Computed values

V_O near the nitrided SiO2/polar-face 4H-SiC interface, 5.4 Å into the amorphous SiO2 from interface 2, the C face, (000-1), of 4H-SiC against nitrided SiO2, at a site bonded to 2 Si; TASK (remark: one site in one model; a metastable level in HSE06; a lower state of another sort isn't counted; not converged with the cell's size; the same calculation in HSE06 missed its lab check); trap energy ET − EV for the +2/+1 transition, with EV of 4H-SiC 0.52 eV